Calculated properties

With PBE, we obtain for LuZrNbAl (Pmm2) a mass density of 7.546 g/cm³, an average nearest-neighbor distance of 2.998 Å, a length of lattice vector a of 3.172 Å, a b-axis length of 4.940 Å, a c-axis length of 5.421 Å and a mean distance d_avg of the 12 nearest atoms from the Zr site of 3.125 Å.

Calculations on LiLaPbP2 (Pmmm) with PBEsol yield a mass density of 6.483 g/cm³, an average nearest-neighbor distance of 2.675 Å, a length of lattice vector a of 4.029 Å, a b-axis length of 4.127 Å, a c-axis length of 6.393 Å and a mean distance d_avg of the 8 nearest atoms from the Pb site of 2.903 Å.

With PBE, we obtain for Mo4AlSe8 (F-43m, no. 216) (relaxed from the Imm2 structure) (remark: doubtful: the cell's symmetry or starting geometry may have kept it from a lower structure) a mass density of 6.376 g/cm³, an average nearest-neighbor distance of 2.455 Å, a length of lattice vector a of 10.28 Å and a minimum pair distance r_min around Mo sites of 2.475 Å.

Calculations on PbSnAs2 (R3m, no. 160) with PBEsol yield a mass density of 6.678 g/cm³, an average nearest-neighbor distance of 2.728 Å, a length of lattice vector a of 4.783 Å and a mean distance d_avg of the 4 nearest atoms from the Sn site of 2.744 Å.